First-principles data

| Crystal | Symmetry | Functional | Remark | Density of states within about 0.4 eV of the Fermi level [states/eV per atom] |
|---|---|---|---|---|
| monoclinic Ga3Cu2Zr2 | P21/m | r²SCAN+SOC | doubtful: the average over energy may be far from the value at the Fermi level itself, and can even change the other way | 0.343 |